Simulation summary

monoclinic HgK2Te2 in C2/m, (010) facet, 10.6 Å slab / r2SCAN meta-GGA / theoretical band gap 2.09 eV
orthorhombic Nb4AsP3 in Pmm2 / r2SCAN meta-GGA / lattice constant a 3.357 Å / lattice constant b 6.731 Å / lattice constant c 11.57 Å